1. (111)-oriented germanium in which every top surface atom carries one H atom, etch step (*Ge)Ge(OH)3 + HF(g) → *GeH + GeF(OH)3(g) (HF breaking the last Ge-Ge back bond), in-plane cell area of 1.25 nm²: HSE06-D3(BJ)//r²SCAN+rVV10 (remark: r2SCAN+rVV10 missed its lab check on barriers) activation barrier (from the adsorbed state) 2.15 eV, transition-state energy (relative to the separated reactants) 1.58 eV, reverse barrier (from the adsorbed products) 1.59 eV
2. GaN(0001), with OH on three in four of the top Ga atoms and H2O on the rest, reaction O-H* + Ti(NMe2)4 → O-Ti(NMe2)3* + HNMe2 (first ligand exchange), 1.05 nm² cell: rev-vdW-DF2//r²SCAN+rVV10 (remark: r2SCAN+rVV10 missed its lab check on barriers; a higher saddle may lie on the way; other bonds change too; the polar slab has an unscreened field; the saddle covers only a later part of the step; the saddle may be that of another motion) activation barrier (from the start of the path) 0.06 eV, transition-state energy (relative to the separated reactants) -0.80 eV
3. Si0.5Ge0.5(100)-(2×1) with one Cl per dimer atom, etch step (*Ge)(*Si)GeCl2 + Cl(g) → (*Si)GeCl3 + *Ge• (Cl• breaking the Ge-Ge back bond; once the site has reacted with 1 Cl2), at a site where one Ge atom starts bonded to Cl at 2.18, Cl at 2.27, Si at 2.44, Ge at 2.53 Å, 1.22 nm² cell: rev-vdW-DF2//r²SCAN+rVV10 (remark: r2SCAN+rVV10 missed its lab check on barriers; includes the strain of a crowded layer; one random arrangement of the alloy; semilocal DFT tends to lower or remove radicals' barriers; the saddle may be that of another motion) activation barrier (from the adsorbed state) 0.07 eV, reverse barrier 1.48 eV
4. InP (111)A (clean, 2x2 reconstruction), reaction Ga(CH3)3(g) → Ga(CH3)2* + CH3* (dissociative adsorption; Ga(CH3)2 goes to the P atom and CH3 to the In atom) at two bonded surface atoms (bare In and bare P), surface supercell of 1.80 nm²: HSE06-D3(BJ)//r²SCAN+rVV10 (remark: r2SCAN+rVV10 missed its lab check on barriers) activation barrier (from the adsorbed state) 0.16 eV, transition-state energy (relative to the separated reactants) -0.78 eV, reverse barrier 0.75 eV, overall barrier (largest rise from any state to a later one) 0.16 eV
5. a-SiO2 slab with a surface OH concentration of 4.1 per nm², reaction O-H* + O-Y(OH)2* → (O)2Y(OH)* + H2O (condensation; following O-H* + YCp3 → O-Y(C5H5)2* + CpH and then O-Y(C5H5)2* + H2O → O-Y(C5H5)(OH)* + CpH and then O-Y(C5H5)(OH)* + H2O → O-Y(OH)2* + CpH; the grafted Y is bonded to two O and one OH of the surface), simulation cell of area 1.45 nm²: rev-vdW-DF2//r²SCAN+rVV10 (remark: not checked against measurements; a surface group had already gained or lost an atom, unlike in the equation; may be largely strain; one patch of a glass that a learned potential made; the starting fragment isn't quite the equation's) activation barrier (largest rise from a minimum to a saddle) 0.17 eV, reverse barrier (from the adsorbed products) 0.23 eV, overall barrier (largest rise from any state to a later one, desorption included) 0.89 eV
6. H-covered 3C-SiC(001)-2×1, reaction SiCl2(g) + H* → SiHCl2* (insertion in a surface bond) at a surface Si atom, 1.52 nm² cell: rev-vdW-DF2//r²SCAN+rVV10 (remark: not checked against measurements) activation barrier (from the adsorbed state) 0.66 eV, transition-state energy (relative to the separated reactants) 0.27 eV, reverse barrier 1.70 eV, overall barrier (largest rise from any state to a later one) 0.66 eV
7. H-covered GaP(001)-2×2, reaction Ga(CH3)3(g) + H* → Ga(CH3)2* + CH4(g) (exchange with a surface group; the molecule's C atom bonds to the surface group's H atom, and the rest of the molecule stays on the surface) at a surface P atom, one H atom per surface dimer, 1.18 nm² supercell: HSE06-D3(BJ)//r²SCAN+rVV10 (remark: not checked against measurements) activation barrier (from the adsorbed state) 0.96 eV, transition-state energy (relative to the separated reactants) -0.09 eV, overall barrier (largest rise from any state to a later one, desorption included) 0.96 eV
8. bare silicon (100) surface with p(2×2) buckled dimers, reaction SiH2(NHtBu)2 → SiH2(NHtBu)* + NHtBu* (dissociative adsorption), simulation cell of area 1.18 nm²: rev-vdW-DF2//r²SCAN+rVV10 (remark: r2SCAN+rVV10 missed its lab check on barriers; crowded by its periodic images) activation barrier (from the adsorbed state) 0.47 eV, transition-state energy (relative to the separated reactants) -1.43 eV, reverse barrier 0.98 eV, overall barrier (largest rise from any state to a later one) 0.47 eV
9. amorphous InGaZnO4 with no adsorbates or capping groups, etch step NF3(g) → F (on 2 Zn) + NF2 (on 1 O) (NF3 breaking its N-F bond), in-plane cell area of 1.16 nm²: r²SCAN+rVV10 (remark: not checked against measurements; one patch of a glass that a learned potential made) activation barrier (from the adsorbed state) 0.24 eV, transition-state energy (relative to the separated reactants) -0.26 eV, reverse barrier 1.72 eV, overall barrier (largest rise from any state to a later one) 0.24 eV
10. clean TiN(100), reaction BCl3 → BCl2* + Cl* (dissociative adsorption), surface supercell of 1.16 nm²: RPBE//r²SCAN+rVV10 (remark: r2SCAN+rVV10 missed its lab check on barriers; its electronic state is in doubt) activation barrier (from the adsorbed state) 0.15 eV, transition-state energy (relative to the separated reactants) -0.74 eV, reverse barrier -0.04 eV, overall barrier (largest rise from any state to a later one) 0.19 eV
11. OSG (SiCOH) with one methyl group per three Si atoms (modeled as Si30C10O55H30), reaction Si-O + HBr → Si-Br + H-O of one molecule with one Si-O bond, reaction at the bond whose TS lies lowest of those examined: r²SCAN+rVV10 (remark: barely checked against measurements; the glass is a bond-switching model; probably about 0.2 eV too low, to judge by coupled cluster on molecules; the attacked bond doesn't fully break) activation barrier (from the molecule's lowest state beside the bond) 1.10 eV
12. amorphous Ta2O5 with 4.7 OH per nm², etch step *Ta + *OH + HF(g) + H2O(g) → *Ta-F + H2O(g) + H2O(g) (HF turning OH into H2O, with H2O as the proton's relay), at a site with one Ta that starts bonded to O at 1.88, O at 1.89, O at 1.90, O at 1.91 and O at 2.05 Å, 1.27 nm² cell: RPBE//r²SCAN+rVV10 (remark: not checked against measurements; one patch of a glass that a learned potential made; the saddle may be that of another motion; the surface is metastable, as it has a lower form) activation barrier (from the adsorbed state) 0.47 eV, transition-state energy (relative to the separated reactants) -0.38 eV, reverse barrier (from the adsorbed products) 0.82 eV
13. α-AlF3(01-12), six-coordinated site, ligand transfer F* + HBr → Br* + HF, which hands Br to a top Al atom (originally bonded to 6 F), cell area 1.92 nm²: HSE06-D3(BJ)//r²SCAN+rVV10 (remark: r2SCAN+rVV10 missed its lab check on barriers; a higher saddle may lie on the way; a lower path may exist) activation barrier (from the adsorbed state) 1.19 eV, transition-state energy (relative to the separated reactants) 0.27 eV, reverse barrier (from the adsorbed products) 1.41 eV, overall barrier (largest rise from any state to a later one, desorption included) 1.37 eV
14. amorphous Al2O3 with 7.2 OH groups per square nanometer, reaction O-H* + Si2Cl6 → O-Si(SiCl3)Cl2* + HCl (first ligand exchange; SiCl3 = trichlorosilyl), surface supercell of 1.11 nm²: rev-vdW-DF2//r²SCAN+rVV10 (remark: r2SCAN+rVV10 missed its lab check on barriers; a higher saddle may lie on the way; one patch of a glass that a learned potential made; other bonds change too) activation barrier (from the adsorbed state) 0.16 eV, transition-state energy (relative to the separated reactants) -0.93 eV, reverse barrier (from the adsorbed products) 0.56 eV, overall barrier (largest rise from any state to a later one, desorption included) 0.40 eV
15. F-covered monoclinic HfO2(-111), 18.3 F atoms/nm², ligand transfer F* + SnCl2 → Cl* + SnFCl, which hands Cl to a top Hf atom (originally bonded to 5 F and 3 O), cell area 1.31 nm²: RPBE//r²SCAN+rVV10 (remark: r2SCAN+rVV10 missed its lab check on barriers; a lower path may exist; the barrier may be largely the molecule's release from another site; the products lie above the transition state; the saddle covers only part of the step; the starting site has a lower form; the surface is metastable, as it has a lower form) activation barrier (from the adsorbed state) 0.75 eV, transition-state energy (relative to the separated reactants) 0.98 eV
16. Cl-covered Ge(001)-2×1, reaction SiH2(g) + Cl* → SiH2Cl* (insertion in a surface bond) at a surface Sn atom next to Ge, 2.56 nm² cell: ωB97M-V//r²SCAN+rVV10 with a CCSD(T) cluster correction (remark: not checked against measurements; a lower path may exist) activation barrier (from the adsorbed state) 0.16 eV, reverse barrier 1.77 eV